hafnium zirconium titanium oxide Hf<sub>2</sub>ZrTiO<sub>8</sub> (I-42m), Ti<sub>Hf</sub><sup>0</sup>, supercell of 24 atoms
functional: HSE06 hybrid DFT
calculated width of the largest electronic gap close to E<sub>F</sub>: 4.805 eV
calculated energy gap between occupied and unoccupied states: 4.805 eV

platinum zinc oxide Pt<sub>3</sub>ZnO<sub>6</sub> (Cmmm), H<sub>i</sub><sup>0</sup>, supercell of 30 atoms
functional: HSE06 hybrid DFT
calculated width of the largest electronic gap close to E<sub>F</sub>: 1.865 eV
calculated energy gap between occupied and unoccupied states: 0.000 eV

Ge<sub>3</sub>SiO<sub>8</sub> (P2/m), N<sub>O</sub> (site 3 of 4), 6.25% N doping
functional: DFT-LDA
calculated width of the largest electronic gap close to E<sub>F</sub>: 0.840 eV
calculated energy gap between occupied and unoccupied states: 0.249 eV

trigonal InGaAl2N4 (P3m1, trigonal), silicon replacing gallium (SiGa), substitution level 1/4
functional: GGA-PBEsol
calculated width of the largest electronic gap close to E<sub>F</sub>: 0.830 eV
calculated energy gap between occupied and unoccupied states: 0.000 eV

BiSbTe<sub>3</sub>, Te<sub>Sb</sub><sup>0</sup> in a sheet, supercell of 20 atoms
functional: GGA-PBEsol
calculated width of the largest electronic gap close to E<sub>F</sub>: 0.289 eV
calculated energy gap between occupied and unoccupied states: 0.000 eV

SnSi4C5 (R3m), neutral C interstitial, 30-atom cell
functional: HSE06@PBE
calculated width of the largest electronic gap close to E<sub>F</sub>: 1.127 eV
calculated energy gap between occupied and unoccupied states: 1.127 eV
net μ<sub>spin</sub> per cell: 2.001 μB
maximum spin magnetic moment on a single atom: 0.234 μB

Lu2O3 (Ia-3), neutral Lu vacancy (site 2 of 2), 40-atom cell
functional: HSE06 hybrid DFT
calculated width of the largest electronic gap close to E<sub>F</sub>: 4.823 eV
calculated energy gap between occupied and unoccupied states: 0.118 eV
net μ<sub>spin</sub> per cell: 3 μB
maximum spin magnetic moment on a single atom: 0.358 μB
experiment: undoped Lu2O3 (cubic, Ia-3): band gap 5.8 eV

Y2GeSiO7 (Cm), N substituting for O (site 5 of 5), 1 in 21
functional: HSE06@PBE
remark: doubtful
calculated width of the largest electronic gap close to E<sub>F</sub>: 3.001 eV

monoclinic hafnium oxide (P2<sub>1</sub>/c)
functional: GGA-PBE
calculated width of the largest electronic gap close to E<sub>F</sub>: 4.099 eV
calculated energy gap between occupied and unoccupied states: 4.099 eV
experiment: band gap 5.8 eV (monoclinic)

InGa<sub>3</sub>B<sub>2</sub>P<sub>6</sub> (P3m1), Al<sub>Ga</sub> (site 2 of 3), on 1 of 9 sublattice sites
functional: HSE06@PBE
calculated width of the largest electronic gap close to E<sub>F</sub>: 0.917 eV
calculated energy gap between occupied and unoccupied states: 0.917 eV

CuCrO<sub>2</sub> (cuprous chromite) (C2/m)
functional: rSCAN
calculated width of the largest electronic gap close to E<sub>F</sub>: 1.847 eV
calculated energy gap between occupied and unoccupied states: 1.847 eV
experiment: CuCrO2 (R-3m): band gap 3.2 eV

Cs<sub>2</sub>Mg<sub>2</sub>Br<sub>3</sub>I<sub>3</sub> (P-6m2), Al<sub>Mg</sub>, on 1 of 6 sublattice sites
functional: HSE06 hybrid DFT
calculated width of the largest electronic gap close to E<sub>F</sub>: 2.465 eV
calculated energy gap between occupied and unoccupied states: 1.054 eV
net μ<sub>spin</sub> per cell: 1 μB
maximum spin magnetic moment on a single atom: 0.298 μB